Simulation summary

crystal	space group	method	result
(C12H14N2)Br2	P-1	r2SCAN+rVV10	NN C–H separation 1.08 Å; NN C–N separation 1.34 Å; NN H–Br separation 2.58 Å
monoclinic Y₂Mg₃Pd₂	C2/m	r2SCAN meta-GGA	400–700 nm absorption cross section per volume of a sphere in water in the small-particle limit 30 μm²/μm³; 700–1350 nm absorption cross section per volume of a sphere in water in the small-particle limit 4.4 μm²/μm³
monoclinic Y₇PS₅	C2/m	r2SCAN meta-GGA	NN Y–S separation 2.70 Å; NN Y–P separation 2.81 Å
rhombohedral YRh₄Al₃	R3̄m	r2SCAN meta-GGA	ρλ figure of merit along the worst transport axis 44.0 ×10⁻¹⁶ Ω m²
V4Ru3Ir	Pmmm	r2SCAN meta-GGA	cell volume per atom 13.6 Å³/atom
monoclinic Zn₄CrSe₅	Cm	r2SCAN meta-GGA	electronic density of states at the Fermi level N(EF) 0.27 per eV per atom
Ra2Mn2OSe2F2	I4/mmm	r2SCAN meta-GGA	formation energy per atom -2.50 eV per atom
monoclinic Ba₅Co₅O₁₃Cl	C2/m	r2SCAN+U	formation energy per atom -2.03 eV per atom